At the DFT-HSE06 level, the (010) La6PtSe5 surface in C2/m, monoclinic (6.4 Å film) shows a computed band gap of 0.35 eV. At the DFT-r2SCAN level, the (001) wolframite-type FeMoO4 surface (4.9 Å film) shows an ionization potential of 5.26 eV. At the DFT-HSE06 level, the (11-20) 1T-PdSe2 surface in P-3m1, trigonal (9.4 Å film) (remark: doubtful: it includes the strain energy of another functional's geometry) shows a surface energy of 0.50 J/m². According to DFT (LDA), a neutral Ag vacancy (next to 9 Ag and 3 Se) in Ag5Se in P-62m (36-atom cell) has a density of states within about 0.4 eV of the Fermi level of 0.210 states/eV per atom.